| Compound | Space group | Case | Theory | Remark | Result |
|---|---|---|---|---|---|
| (101) α-cristobalite SiO₂ bearing 4.9 NH₂ groups per nm² | - | etch step (*O)3Si(OH) + H2O(g) → (*O)2Si(OH)2 + *OH (H2O breaking the Si-O back bond, with a neighbouring group of the surface as the proton's relay), 1.63 nm² supercell | RPBE//r2SCAN+rVV10 | r2SCAN+rVV10 missed its lab check on barriers; a higher saddle may lie on the way; the surface is metastable, as it has a lower form | activation barrier relative to the adsorbed reactants 2.03 eV; E_TS (relative to separated reactants) 1.77 eV; reverse barrier 1.29 eV |
| H interstitial near the interface between HfO₂/SiO₂ and Si₀.₅Ge₀.₅(001) strained to Si | - | located 1.3 Å into the amorphous SiO₂ film from interface 1, the upper (001) Si₀.₅Ge₀.₅ surface, attached to 1 Si at charge +1 and to 1 Si at charge -1 | HISS | one site in one model; one charge is only metastable; its rebonding leaves an atom further out short of a bond; the same calculation in HSE06 missed its lab check | thermodynamic charge transition level ε(0/-1) referenced to the Si₀.₅Ge₀.₅ valence band maximum -0.09 eV |
| Ti₂CN | I4₁/amd | vacancy-mediated K diffusion, ordered-alloy cell, substitutional defect at Ti as a complex with a Ti monovacancy | r²SCAN | not checked against measurements; activation energies built on it missed their lab check | activation energy for migration in three dimensions 4.59 eV; highest saddle-point energy for solute jumps, relative to the most stable solute–vacancy pair 2.66 eV |
| monoclinic HfO₂ | - | W substituting for Hf neighboring Zr substituting for Hf, charge +1, spin 1/2, about C1 symmetry, nucleus: O with 1 W at 1.91 Å and 2 Hf at 2.15 to 2.19 Å, 1.91 Å from the atom with the most spin | r2SCAN on HSE06 geometries | - | quadrupolar coupling constant χ of oxygen-17 2.67 MHz; net spin within the atom's Voronoi cell 0.031 electrons |
| NH₂/H-terminated AlN(10-10) (one NH₂ on each top-layer Al, one H on each top-layer N) | - | surface N atom (bonded to 2 H and Al, and to Zn of the adsorbate; donating an H bond to N; level with the adsorbate-free surface's top heavy atom) beside the adsorbed product of the step N-H* + ZnEt2 → N-ZnEt* + C2H6, at a coverage of 1.08/nm² | PBEsol ΔSCF on r2SCAN+rVV10 geometries | its lab check passed, but had no case like this; the product may have lower forms | N 1s binding energy (referenced to the vacuum level of the adsorbate-free surface, calibrated to one measured line) 402.48 eV; N 1s core-level shift with respect to the substrate line 1.53 eV |
| reaction MoCp2Cl2* + Al(CH3)3* → MoCp2Cl* + Al(CH3)3Cl* on Mo(110) | - | - | harmonic transition-state theory on optB88-vdW//rev-vdW-DF2 | the same calculation in rev-vdW-DF2 missed its lab check on barriers; the barrier may be far too high, as the path may not begin at the reactant's lowest pose; only an estimate, as no saddle converged | log10 of the site-normalized forward rate constant in s⁻¹ at unit coverages, 200 °C 7.9; log10 of the site-normalized forward rate constant in s⁻¹ at unit coverages, 300 °C 8.8; log10 of the site-normalized forward rate constant in s⁻¹ at unit coverages, 400 °C 9.5 |
| rutile GeO₂ | - | Rh substituting for Ge, N↑ − N↓ equivalent to 1 μB at q = 0 and 0 μB at q = -1 | DD-r2SCAN | such values missed their lab check | structural relaxation energy of the q = 0 state from the atomic positions of the q = -1 state 0.76 eV; Huang–Rhys factor on the q = 0 potential energy surface, starting from the q = -1 structure 9.5; effective vibrational quantum ħΩ at charge 0 along the generalized coordinate Q between charge states 0 and -1 74 meV; structural relaxation energy of the q = -1 state from the atomic positions of the q = 0 state 0.78 eV; Huang–Rhys factor on the q = -1 potential energy surface, starting from the q = 0 structure 9.6; effective vibrational quantum ħΩ at charge -1 along the generalized coordinate Q between charge states 0 and -1 75 meV |
| (111)Si/SiO₂ structure (model no. 2) | - | Si dangling bond (backed by three O) (charge +1; 1.0 Å into the amorphous SiO2 from the interface; nearest its centre are Si at 0.0 Å, O at 1.6 Å and O at 1.6 Å) in a stack | PBEsol on HSE06 geometries | atoms' shifts narrowly missed their lab check; one small model of the interface | defect-induced initial-state Si 2p CLS of a single atom at 3.1 Å from the centre of the defect 0.75 eV; defect-induced initial-state Si 2p CLS of a single atom at 3.2 Å from the centre of the defect 0.67 eV; defect-induced initial-state Si 2p CLS of a single atom at 3.3 Å from the centre of the defect 1.29 eV; initial-state O 1s BE shift due to the defect for the atom with the lower of 2 distinct values 3.3 Å from its center 0.68 eV; defect-induced ΔE_B(O 1s) (initial state, one atom 3.3 Å from the defect center, higher of 2 distinct values there) 0.74 eV; initial-state O 1s BE shift due to the defect for the atom with the lower of 2 distinct values 3.4 Å from its center 0.34 eV |
| Si(OEt)4 adsorbed on hydroxylated rutile SnO2(110), with 4.7 terminal OH and 4.7 bridging OH per nm² | - | coverage 0.78 per nm², intact | r2SCAN+rVV10 | - | min. d(H···O), H-bond with surface O-H as the donor 1.86 Å; largest change in C-O bond length on adsorption 0.015 Å |
| Al₂SbAs | P-4m2 | Li substituting for Al, ordered alloy, under the most favorable growth conditions for the defect, Δμ_Li = -1.01 eV and Δμ_Al = -0.48 eV relative to the elemental phases | r2SCAN+rVV10 with HSE06 band edges | not checked against measurements | E_f(q = -1, E_F = E_VBM) 2.21 eV; E_f(q = -2, E_F = E_VBM) 3.04 eV; formation energy with the Fermi level at midgap 1.54 eV |
| cubic zinc-blende AlN with 8.33% of the cations substituted by B and 8.33% by Gd | - | no applied stress, one SQS realization with cell contents Al₄₀B₄Gd₄N₄₈ | GGA-PBEsol | not checked against measurements | a-axis lattice parameter 4.391 Å |
| interfacial In dangling bond backed by two As and one O, with F added, in Al₂O₃ on In-terminated InAs(001) | - | InAs side of interface 2 with Al₂O₃ (lower InAs(001) face, cation-terminated), distance 0.5 Å | r²SCAN | one site in one model; a nearby site is lower; a lower state of another sort isn't counted; the site was built around H, so may be tight; a lower structure may be missing; the passivant also bonds to other atoms; includes a wider rearrangement of the stack; not checked against measurements | energy cost of removing the bound F as a free atom with the Fermi energy at the valence band edge E_v of InAs 4.21 eV; E_bind(F) (isolated-atom reference, exothermic positive, E_F at midgap of InAs) 4.21 eV; binding energy relative to an isolated F atom with the Fermi level at the conduction band minimum of InAs (positive = bound) 4.21 eV |
| amorphous In-Ga-Zn oxide (In:Ga:Zn = 1:3:2) | - | Ga atom (neighbours O at 1.83, 1.84, 1.88 and 1.89 Å; nearest metal Zn at 2.89 Å; 4.05 Å from the defect) at an O vacancy holding one H (charge 0; as H on metal; the missing O was bonded to 1 In and 2 Ga; nearest metals Ga at 1.7 Å, In at 2.2 Å, Ga at 2.8 Å, Ga at 2.8 Å and Ga at 3.3 Å) | HSE06 on r2SCAN geometries | a learned potential made the glass; this form is never the stable one in HSE06 | s-like net spin within the atom's PAW radius 0.004 electrons; atomic p spin population (PAW sphere) 0.004 electrons; d-orbital spin population in the atom's PAW sphere 0.001 electrons |
| initially bare monoclinic WO3(001), after replacing 2.8 O per nm² by 2 F each | - | 1.08 nm² cell | r2SCAN+rVV10 | from a provisional projection | average ICOHP of the F-W bonds for added F coordinated to 1 W -6.69 eV; mean ICOBI per F–W bond, added F with 1 W neighbours 0.78 |
| TiC(001)/P4mm-PbZr₀.₅Ti₀.₅O₃(001)/TiC(001) capacitor under short-circuit boundary conditions | - | 17 cation planes thick, ending in (Zr,Ti)O2, ordered alloy, rock-salt TiC strained to fit the film, abrupt single-domain model | TASK on r2SCAN+rVV10 geometries | not checked against measurements; the electrode is strained by up to 7.7%; carriers spilled into the film in r2SCAN+rVV10, so barriers and fields reflect a pinned band edge, not the interface | electric field across the film thickness (negative when opposing the polarisation) -4.5 MV/cm |
| amorphous indium gallium oxide with an atomic In:Ga ratio of 2:1 | - | In atom (bonded to 6 O; to 5 O without the defect; 3.28 Å from the defect) at interstitial H (charge -1; as a hydroxyl; nearest metals Ga at 2.5 Å, In at 2.5 Å, In at 2.9 Å, In at 2.9 Å and Ga at 2.9 Å) | r²SCAN | not checked against measurements; a learned potential made the glass; metals trap two of the electrons, and in HSE06 such forms are almost never as stable as charge +1; includes a lasting rearrangement of the glass; without the cell's charged background, about 0.2 eV higher per unit of positive charge; with the core hole its sign may differ | initial-state ΔBE(In 1s) vs. the In mean in the defect-free film 0.13 eV; change in the atom's initial-state In 1s binding energy on introducing the defect 0.02 eV |
| zircon-type HfSiO₄ | - | P substituting for O, at the chemical-potential limit giving the lowest formation energy, Δμ(P) = 0 eV, Δμ(O) = -4.3 eV (elemental references) | r2SCAN with HSE06 band edges | an unsure finite-size correction; not checked against measurements | E_f(q = +7, E_F = E_VBM) -12.10 eV |
| Cu_Ga defect near the interface between amorphous Al₂O₃ and the amorphous InGa₃Zn₂O₈ beneath it | - | 0.4 Å into the amorphous InGa3Zn2O8 from interface 1, at a site bonded to 4 O, Fermi level at the VBM of amorphous InGa3Zn2O8, against fcc Cu and α-Ga | HISS | one site in one model; includes a wider rearrangement of the stack; a hybrid's energy for a metal is a doubtful reference; not checked against measurements | defect formation energy in charge state +1 3.31 eV |
| Ce-doped polar orthorhombic Hf₀.₅Zr₀.₅O₂ (Pca2₁) with Ce on 12.5% of cation sites | - | (111) epitaxial film, biaxial strain of +2%, alloy modelled by one Hf₁₄Zr₁₄Ce₄O₆₄ SQS, spatially uniform switching where the spacer layers turn polar and the polar layers turn into spacers | r²SCAN | not checked against measurements | E_reversed − E_initial (dopants fixed in place) 5.7 meV per formula unit; half the switched polarization along c 41.0 μC/cm2 |
| Pt | Fm-3m | tensile axis ∥ [111], all other σ_ij = 0 | RPBE | the same calculation in r2SCAN missed its lab check; sensitive to the electronic smearing; in r2SCAN an instability sets in before the peak | theoretical tensile strength, taken at the first true-stress peak 19.9 GPa |
| SiCl₂* dissociation into SiCl* and Cl* on Si-terminated Mo₃Si(110) with 14.8 preadsorbed N atoms per nm² | - | 1.35 nm² surface supercell | optB88-vdW//rev-vdW-DF2 | the same calculation in rev-vdW-DF2 missed its lab check on clean surfaces' barriers; the layer has a lower arrangement that the search missed; the surface itself rearranges; may include a further rebuilding of the surface | difference in gas-referenced transition-state energy between the covered and clean surfaces (covered − clean) -0.32 eV |
| amorphous indium zinc oxide with an atomic In:Zn ratio of 5:1 | - | In atom (bonded to 6 O at 2.12 to 2.26 Å), quenched sample no. 7, free of defects | r²SCAN | such values missed their lab check, which had only other elements; a learned potential made the glass | ¹¹⁵In quadrupolar coupling constant C_Q -125 MHz; quadrupolar asymmetry 0.88 |
| amorphous gallium zinc oxide with an atomic Ga:Zn ratio of 2:1 | - | Ga atom (bonded to 5 O; to 4 O without the defect; 3.38 Å from the defect) at an O vacancy (charge +2; the missing O was bonded to 2 Ga and 1 Zn; nearest metals Ga at 1.9 Å, Ga at 2.2 Å, Zn at 2.5 Å, Ga at 3.4 Å and Ga at 3.5 Å) | LAK on r2SCAN geometries | such values missed their lab check; a learned potential made the glass | ⁷¹Ga quadrupole coupling C_Q (eQV_zz/h) 23.5 MHz |
| Sn-for-Ir substitution in amorphous Ir₄₅Ta₅₅ | - | site-averaged | r²SCAN | not checked against measurements; a learned potential made the glass; only 2 sites gave a value; sites were chosen for an easy hop of the host's atom | impurity–vacancy binding energy with a neighboring V_Ir (positive values mean attraction) 0.07 eV; hopping barrier to a neighbouring vacant Ir site 0.43 eV |